## NaBaPaO4 (sodium barium protactinium oxide) (Imma)
DFT-r2SCAN results
average electron effective mass: 3.90 m_e

## Ba5Al3F19 (barium aluminum fluoride) (I4/m)
DFT-r2SCAN results
average electron effective mass: 0.67 m_e

## C20H18N8NiS4 (P-1)
r2SCAN+rVV10 results
average electron effective mass: 5.70 m_e

## KZnAsSe3 (P21/m)
r2SCAN+rVV10 results
average electron effective mass: 0.32 m_e